Simulation summary

With HSE06 with spin–orbit coupling, we obtain for electron carriers in Zn2AlO2N (space group Cmc2_1) a Seebeck coefficient at 600 K (doping 1e+18 per cm³) of -425 μV/K, a Seebeck coefficient at 600 K (doping 1e+19 per cm³) of -233 μV/K and a Seebeck coefficient at 600 K (doping 1e+20 per cm³) of -81 μV/K.